Calculated properties

| compound | symmetry | system | theory | remark | net moment [μB/atom] |
|---|---|---|---|---|---|
| ZrV2Te4 | C2/m, #12 | - | DFT (LDA) | - | 0.00 |
| TiIrCo4 | F-43m, #216 | uniaxial strain ε = +1.2% along [001] | MS-B86bl | doubtful | 1.03 |
| Ba2MnB2O6 | C2/m | spins ferromagnetic | DFT-PBEsol | - | 0.45 |
| VHf3S4Te4 | P3m1 | +2.4% shear strain between [11-20] and [0001] | rVV10 | - | 0.10 |
| MgCoCuZn | Pmmm, #47 | lattice fixed to that of MgRhCuZn | DFT-PBEsol | - | 0.00 |
| CsScMnI6 | P312, #149 | +1.5% (0001) biaxial strain | MGGAC | - | 0.56 |
| Mn6C2O | P-421m, #113 | - | HSE12 | - | 2.37 |
| Ca5MgIr2O12 | P1, #1 | - | DFT-PBEsol | - | 0.30 |
| TiW3C2N2 | P3m1, #156 | - | OFR2 | - | 0.09 |
| Mn2NiIn3 | P4/mmm | +3% biaxial strain in the (110) plane | MS-B86bl | - | 1.13 |
| Ru3Ag2Co7 | P3m1, #156 | - | DFT-r2SCAN | - | 1.08 |
| SrRuTeO6 | P312, #149 | -1.5% (0001) biaxial strain | HISS | - | 0.22 |
| Ti2Au3 | Cmcm, #63 | - | DFT-r2SCAN | - | 0.38 |
| TiNbF6 | Fm-3m, #225 | - | SCAN | doubtful: a missing or small moment may come from starting with too little spin, or none | 0.14 |
| BaNiS2O8 | R-3 | on the lattice of BaNiSe2O8 | DFT-HSE06 | - | 0.17 |
| Mn3Pt2PdNi6 | Pmm2, #25 | - | DFT-PBEsol | - | 1.18 |